Q: What does DFT (LDA) give for cubic NiSn2 [Fm-3m]?
A: The N(E) within ~0.2 eV of E_F is 0.412 states/eV per atom, the mean Fermi speed is 8.475 10⁵ m/s, the Hill-averaged shear modulus G_H is 38.87 GPa, the E_VRH is 104.2 GPa, the second-order elastic constant C11 is 178.4 GPa and the second-order elastic constant C12 is 73.97 GPa.

Q: What does SCAN+rVV10 give for AgCoP [F-43m] (on the lattice of RhCoP)?
A: The N(E) within ~0.2 eV of E_F is 0.292 states/eV per atom, the mean Fermi speed is 8.203 10⁵ m/s, the spin polarization near the Fermi level is 37.52 % and the highest spin magnetic moment among all atomic sites is 1.231 μ_B.

Task: estimate the TM result for rhombohedral BaRh2Sn [R-3m].
Answer: N(E) within ~0.2 eV of E_F 0.724 states/eV per atom and mean Fermi speed 4.182 10⁵ m/s

Task: estimate the DFT (PBEsol) result for cubic CaAlF6 [Fm-3m].
Answer: N(E) within ~0.2 eV of E_F 1.377 states/eV per atom

Q: What does DFT (PBEsol) give for V2GaC [P63/mmc] (+1.5% biaxial strain in the (0001) plane)?
A: The N(E) within ~0.2 eV of E_F is 0.557 states/eV per atom, the energy difference ΔE with respect to the unstrained lattice is 5.374 meV atom⁻¹ and the mean in-plane stress σ_∥ (positive = tensile) is 4.947 GPa.

Q: What does DFT (PBEsol) give for tetragonal SrAg2P [I-4m2]?
A: The N(E) within ~0.2 eV of E_F is 0.542 states/eV per atom, the mean Fermi speed is 3.784 10⁵ m/s, the second-order elastic constant C11 is 123.6 GPa, the second-order elastic constant C12 is 34.66 GPa, the second-order elastic constant C13 is 35.29 GPa and the second-order elastic constant C33 is 115.5 GPa.

Q: What does WC give for CuTiSn [P63mc]?
A: The N(E) within ~0.2 eV of E_F is 0.573 states/eV per atom.

Q: What does DFT (r2SCAN) give for cubic Y6SnSiC2 [Fm-3m]?
A: The N(E) within ~0.2 eV of E_F is 0.409 states/eV per atom.

Task: estimate the rMS-RPBEl result for ZrCu2Cd [Fm-3m] (on the lattice of ZrCu2Ga).
Answer: N(E) within ~0.2 eV of E_F 0.324 states/eV per atom and mean Fermi speed 5.892 10⁵ m/s

Q: What does r2SCAN+rVV10 give for orthorhombic BaMnN3 [Cmcm] (remark: doubtful: the average over energy may be far from the value at the Fermi level itself, and can even change the other way)?
A: The N(E) within ~0.2 eV of E_F is 0.428 states/eV per atom.

Task: estimate the DFT (PBEsol) result for hexagonal CaPd2Ga3 [P6/mmm].
Answer: N(E) within ~0.2 eV of E_F 0.482 states/eV per atom, Hill-averaged shear modulus G_H 47.16 GPa, E_VRH 122.8 GPa, second-order elastic constant C11 149.4 GPa, second-order elastic constant C12 63.21 GPa and second-order elastic constant C13 76.24 GPa

Q: What does vdW-DF give for tetragonal Ag4SnSb [P4mm]?
A: The N(E) within ~0.2 eV of E_F is 0.344 states/eV per atom.

Q: What does WC give for rhombohedral HgGaSe2 [R-3m]?
A: The N(E) within ~0.2 eV of E_F is 0.187 states/eV per atom and the mean Fermi speed is 11.71 10⁵ m/s.

Q: What does r2SCAN+SOC give for MgCuZn2Se4 [I-42m] (on the lattice of MgAgZn2Se4)?
A: The N(E) within ~0.2 eV of E_F is 0.656 states/eV per atom.

Q: What does hybrid DFT (HSE06) give for hexagonal Ta4Nb3 [P6/mmm] ((0001) biaxial strain, ε = -3.6%)?
A: The N(E) within ~0.2 eV of E_F is 0.646 states/eV per atom, the energy difference ΔE with respect to the unstrained lattice is 47.79 meV atom⁻¹ and the mean in-plane stress σ_∥ (positive = tensile) is -13.07 GPa.

Q: What does hybrid DFT (HSE06) give for cubic Hf2PdGa [Fm-3m]?
A: The N(E) within ~0.2 eV of E_F is 1.025 states/eV per atom.

Q: What does hybrid DFT (HSE06) give for tetragonal CaFe2Si2 [I4/mmm] (uniaxial strain ε = -1% along [100])?
A: The N(E) within ~0.2 eV of E_F is 0.399 states/eV per atom, the spin polarization near the Fermi level is -14.94 % and the highest spin magnetic moment among all atomic sites is 3.021 μ_B.

Q: What does SCAN+rVV10 give for orthorhombic V3Pd [Cmmm]?
A: The N(E) within ~0.2 eV of E_F is 1.025 states/eV per atom and the mean Fermi speed is 3.198 10⁵ m/s.

Q: What does BEEF-vdW give for trigonal ZrNb3C2N2 [P3m1]?
A: The N(E) within ~0.2 eV of E_F is 0.647 states/eV per atom.

Task: estimate the hybrid DFT (HSE06) result for trigonal PdNiAgIn2 [P3m1] (at p = 4 GPa).
Answer: N(E) within ~0.2 eV of E_F 0.411 states/eV per atom

Q: What does LDA (VWN) give for hexagonal TaNb3C2N2 [P-6m2]?
A: The N(E) within ~0.2 eV of E_F is 0.415 states/eV per atom.

Task: estimate the WC result for YPd2Al [P63/mmc] (+1.12% shear strain between [11-20] and [1-100]).
Answer: N(E) within ~0.2 eV of E_F 0.569 states/eV per atom

Q: What does DFT (PBEsol) give for trigonal Cd3N2 [P-3m1] (same cell size and shape as Ca3N2)?
A: The N(E) within ~0.2 eV of E_F is 0.103 states/eV per atom.

Q: What does DFT (PBEsol) give for orthorhombic PbSi3CGe3 [Amm2]?
A: The N(E) within ~0.2 eV of E_F is 0.274 states/eV per atom.